* a-Al2O3 with a surface OH coverage of 7.2 per nm², reaction [C4H10O3Si]H* + MoCl5 → [C4H10O3Si]MoCl4* + HCl at a full inhibitor layer of butyltrihydroxysilane (bound by Si(nBu)(OH)3 + OH* → SiC4H11O3* + H2O; 3.6 per nm²), less one molecule per cell,, A = 1.11 nm², P = 10 Pa: transition-state theory on r2SCAN+rVV10 (remark: not checked against measurements; one patch of a glass that a learned potential made; the reference layer relaxed to a lower form; the slab has a lower form; with estimated vibrations) log10 of the net rate per site in s⁻¹, ignoring competing reactions (250 °C) 3.3, log10 of the net rate per site in s⁻¹, ignoring competing reactions (400 °C) 2.6, log10 of the net rate per site in s⁻¹, ignoring competing reactions (550 °C) 2.2
* amorphous MoO3 with an OH density of 4.1 nm⁻², as a model of native Mo oxide, reaction O-H* + butanal → O-(butanal·H)*, A = 1.46 nm², P = 10 Pa: transition-state theory on rev-vdW-DF2//r2SCAN+rVV10 (remark: this method missed its lab check on sticking probabilities; an upper limit; from a constrained structure, not a true saddle; one patch of a glass that a learned potential made; the product can fall back, so it assumes a further step that takes 1 s; with estimated vibrations) log10 of the net rate per site in s⁻¹, ignoring competing reactions (150 °C) -3.7, log10 of the net rate per site in s⁻¹, ignoring competing reactions (250 °C) -5.8, log10 of the net rate per site in s⁻¹, ignoring competing reactions (350 °C) -7.2, log10 of the net rate per site in s⁻¹, ignoring competing reactions (450 °C) -8.2
* Cu (111), bare, reaction MoO2Cl2 → MoO2Cl* + Cl* at a full inhibitor layer of acetic acid (bound by AcOH → C2H3O2* + ½ H2; 6.7 per nm²), less one molecule per cell,, A = 1.48 nm², P = 10 Pa: transition-state theory on optB88-vdW//r2SCAN+rVV10 (remark: not checked against measurements; from a constrained structure, not a true saddle; the inhibitors move aside, over an unknown barrier; the product can fall back, so it assumes a further step that takes 1 s; the top may be a constrained point on the way into the layer; with estimated vibrations) log10 of the net rate per site in s⁻¹, ignoring competing reactions (250 °C) -4.5, log10 of the net rate per site in s⁻¹, ignoring competing reactions (400 °C) -6.4, log10 of the net rate per site in s⁻¹, ignoring competing reactions (550 °C) -7.5
* TiN (100), bare, reaction [C6H6N]* + MoCl5 → Cl* + [C6H6N]MoCl4 at a full inhibitor layer of aniline (bound by aniline → C6H6N* + ½ H2; 4.5 per nm²), A = 1.78 nm², P = 10 Pa: transition-state theory on optB88-vdW//r2SCAN+rVV10 (remark: not checked against measurements; from a constrained structure, not a true saddle; in the adsorbed product the ligand only bridges to the surface; its electronic state is in doubt; other bonds change too; the adsorbed precursor is ionized, so this holds only at about one per cell; the top may be a constrained point on the way into the layer; with estimated vibrations) log10 of the net rate per site in s⁻¹, ignoring competing reactions (250 °C) -9.8, log10 of the net rate per site in s⁻¹, ignoring competing reactions (400 °C) -8.1, log10 of the net rate per site in s⁻¹, ignoring competing reactions (550 °C) -6.9
* dried amorphous SiO2 surface exposing strained Si sites (free OH density 1.4 nm⁻²), reaction O-H* + SiMe3(NMe2) → O-SiMe3* + HNMe2 (SiMe3(NMe2) = (dimethylamino)trimethylsilane), A = 1.45 nm², P = 10 Pa: transition-state theory on HSE06-D3(BJ)//r2SCAN+rVV10 (remark: r2SCAN+rVV10 missed its lab check on sticking probabilities; one patch of a glass that a learned potential made; the slab has a lower form; with estimated vibrations) log10 of the net rate per site in s⁻¹, ignoring competing reactions (150 °C) -2.0, log10 of the net rate per site in s⁻¹, ignoring competing reactions (250 °C) 1.1, log10 of the net rate per site in s⁻¹, ignoring competing reactions (350 °C) 1.5, log10 of the net rate per site in s⁻¹, ignoring competing reactions (450 °C) 1.2
* Ru (0001), bare, reaction RuCp2 → C10H9Ru* + H* (by C-H scission; RuCp2 = bis(cyclopentadienyl)ruthenium) at a full inhibitor layer of 3-hexyne (bound by hexyne → C6H9* + ½ H2; 3.2 per nm²), less one molecule per cell,, A = 1.57 nm², P = 10 Pa: transition-state theory on r2SCAN+rVV10 (remark: not checked against measurements; an unconfirmed saddle; assumes that the H is carried off; with estimated vibrations) log10 of the net rate per site in s⁻¹, ignoring competing reactions (150 °C) -5.6, log10 of the net rate per site in s⁻¹, ignoring competing reactions (250 °C) -4.6, log10 of the net rate per site in s⁻¹, ignoring competing reactions (350 °C) -3.9
* amorphous Si3N4 with 4.3×10¹⁴ cm⁻² NH2 and 4.3×10¹⁴ cm⁻² NH, reaction ZrCl4 → ZrCl3* + Cl*, A = 1.16 nm², P = 10 Pa: transition-state theory on r2SCAN+rVV10 (remark: this method missed its lab check on sticking probabilities; its edge-sharing tetrahedra may be unusually reactive; one patch of a glass that a learned potential made; other bonds change too; the product can fall back, so it assumes a further step that takes 1 s; the slab has a lower form; with estimated vibrations) log10 of the net rate per site in s⁻¹, ignoring competing reactions (150 °C) -3.1, log10 of the net rate per site in s⁻¹, ignoring competing reactions (250 °C) -0.9, log10 of the net rate per site in s⁻¹, ignoring competing reactions (350 °C) -0.8, log10 of the net rate per site in s⁻¹, ignoring competing reactions (450 °C) -1.0
* amorphous TiO2 with 4.1 OH per nm², reaction O-H* + Hf(MeCp)2Me(OMe) → O-Hf(MeCp)2Me* + MeOH (Hf(MeCp)2Me(OMe) = methoxo(methyl)bis(methylcyclopentadienyl)hafnium), 1.46 nm² cell, gas at 10 Pa: transition-state theory on ωB97M-V//r2SCAN+rVV10 (remark: r2SCAN+rVV10 missed its lab check on sticking probabilities; one patch of a glass that a learned potential made; with estimated vibrations) log10 of the net rate per site in s⁻¹, ignoring competing reactions (150 °C) 4.1, log10 of the net rate per site in s⁻¹, ignoring competing reactions (250 °C) 4.1, log10 of the net rate per site in s⁻¹, ignoring competing reactions (350 °C) 4.0, log10 of the net rate per site in s⁻¹, ignoring competing reactions (450 °C) 3.7
* W (110), bare, reaction aniline → NHPh* + H* (by N-H scission), A = 1.13 nm², P = 10 Pa: transition-state theory on r2SCAN+rVV10 (remark: this method missed its lab check on sticking probabilities; assumes that the H is carried off) log10 of the net rate per site in s⁻¹, ignoring competing reactions (150 °C) 4.2, log10 of the net rate per site in s⁻¹, ignoring competing reactions (250 °C) 4.4, log10 of the net rate per site in s⁻¹, ignoring competing reactions (350 °C) 4.3, log10 of the net rate per site in s⁻¹, ignoring competing reactions (450 °C) 4.3
* a-HfO2 with a surface OH coverage of 6.7 per nm², reaction O-H* + HfCp(NMe2)3 → O-Hf(C5H5)(NMe2)2* + HNMe2 (HfCp(NMe2)3 = (cyclopentadienyl)tris(dimethylamido)hafnium) at a full inhibitor layer of 3-hexyne (bound by hexyne + H* → C6H11*; 2.5 per nm²), less one molecule per cell,, A = 1.19 nm², P = 10 Pa: transition-state theory on HSE06-D3(BJ)//r2SCAN+rVV10 (remark: not checked against measurements; a spectator ligand has slipped on or left its metal; includes a rearrangement of the surface; one patch of a glass that a learned potential made; with estimated vibrations) log10 of the net rate per site in s⁻¹, ignoring competing reactions (150 °C) 1.4, log10 of the net rate per site in s⁻¹, ignoring competing reactions (250 °C) 0.4, log10 of the net rate per site in s⁻¹, ignoring competing reactions (350 °C) -0.5
* amorphous WO3 with 4.1 OH per nm² (a model of tungsten's native oxide), reaction OH* + EtOH → OEt* + H2O (EtOH = ethanol), 1.46 nm² cell, gas at 10 Pa: transition-state theory on optB88-vdW//r2SCAN+rVV10 (remark: r2SCAN+rVV10 missed its lab check on sticking probabilities; one patch of a glass that a learned potential made) log10 of the net rate per site in s⁻¹, ignoring competing reactions (150 °C) -5.3, log10 of the net rate per site in s⁻¹, ignoring competing reactions (250 °C) -4.4, log10 of the net rate per site in s⁻¹, ignoring competing reactions (350 °C) -3.8, log10 of the net rate per site in s⁻¹, ignoring competing reactions (450 °C) -3.3
* a-Ta2O5 with a surface OH coverage of 4.7 per nm², reaction [C4H9S]* + Ru(EtCp)2 → EtCp* + [C4H9S]Ru(EtCp) (Ru(EtCp)2 = bis(ethylcyclopentadienyl)ruthenium) at a full inhibitor layer of butanethiol (bound by BuSH + OH* → C4H9S* + H2O; 3.1 per nm²), less one molecule per cell,, A = 1.27 nm², P = 10 Pa: transition-state theory on rev-vdW-DF2//r2SCAN+rVV10 (remark: not checked against measurements; from a constrained structure, not a true saddle; one patch of a glass that a learned potential made; the products lie above the transition state; the slab has a lower form; with estimated vibrations) log10 of the net rate per site in s⁻¹, ignoring competing reactions (150 °C) -16.5, log10 of the net rate per site in s⁻¹, ignoring competing reactions (250 °C) -13.7, log10 of the net rate per site in s⁻¹, ignoring competing reactions (350 °C) -11.9